First-principles data

Cu2Ga2S5Zn (Cm) by hybrid DFT (HSE06) => theoretical energy gap 1.75 eV
GaAl4BP6 (Cm), +1% uniaxial strain along [010] by GW (G0W0@PBEsol) => theoretical energy gap 1.78 eV
As3B5InP3 (Cm), [100]–[010] shear strain: +3% by DFT (r2SCAN) => theoretical energy gap 0.00 eV
TiPtNi2Ge2 (P4mm) by HISS => theoretical energy gap 0.00 eV
Al2NP (R3m), 4 GPa by hybrid DFT (HSE06) => theoretical energy gap 0.33 eV
WZn12 (Im-3) by DFT (r2SCAN) => theoretical energy gap 0.00 eV
AtBaNaO6Sr (F-43m) by hybrid DFT (HSE06) => theoretical energy gap 2.94 eV
CaPb2Te3 (Immm), uniaxially strained by -0.5% along [010] by BLYP => theoretical energy gap 1.27 eV
CH4N2Te (P2_1/c) by M06-HF => theoretical energy gap 9.09 eV
SiO2 (I-42d), at 6 GPa by hybrid DFT (HSE06) => theoretical energy gap 8.36 eV; vs lab value: SiO2 (phase not stated) at ambient pressure: band gap = 9.0 eV (300 K)
TaVIr2 (P4/mmm), P4/mmm order with 0% unlike pairs by DFT (LDA) => theoretical energy gap 0.00 eV
C6Cl2P2S4 (P21/c) by DFT (LDA) (remark: doubtful: the gap is so narrow that the bands may be crossed or inverted) => theoretical energy gap 0.11 eV
BiHInNa (P6_3mc) by hybrid DFT (HSE06) => theoretical energy gap 0.53 eV
OsTa2 (P-3m1) by DFT (LDA) => theoretical energy gap 0.00 eV
ZnLi7 (Fm-3m) by BEEF-vdW => theoretical energy gap 0.00 eV
HfSSe5Sn2 (P3m1) by hybrid DFT (HSE06) => theoretical energy gap 1.27 eV
Ag2CdGeS3Te (Cm) by DFT-PBEsol (remark: doubtful: the gap is so narrow that the bands may be crossed or inverted) => theoretical energy gap 0.07 eV
Pb2Se3 (C2/c) by sX-LDA => theoretical energy gap 0.65 eV
FeNbO3 (R-3c) by v2-sregTM => theoretical energy gap 0.00 eV
As4BeMgSi2 (I-4), ε_biax = -2% in the (001) plane by DFT (r2SCAN) => theoretical energy gap 1.44 eV
CaCoP2Rh (I-4m2), 4 GPa by DFT-PBEsol => theoretical energy gap 0.00 eV
InSn3Y12 (P4/mmm) by DFT-PBEsol => theoretical energy gap 0.00 eV
TiRuRhB (F-43m) by WC => theoretical energy gap 0.00 eV
ZnSnSeTe (P3m1) by SCAN => theoretical energy gap 0.00 eV